Computed values

Q: What does r2SCAN+rVV10 give for InAlS2 [I4/mcm]?
A: The cell volume per atom is 22.7 Å^3/atom.